{"formula": "AlF5Sn", "sg": "C2/m", "xc": "DFT-r2SCAN", "volume [Å³ per atom]": 13.7}
{"formula": "Sb2Zn", "sg": "P21/c", "xc": "r2SCANh", "formation energy [eV per atom]": -0.13}
{"formula": "NaSbSe2", "sg": "R-3m", "xc": "DFT-r2SCAN", "static dielectric constant": 120.4}
{"formula": "Cu3O8Ta2", "sg": "P-1", "xc": "r2SCAN+U", "magnetic moment [μB per atom]": 0.00}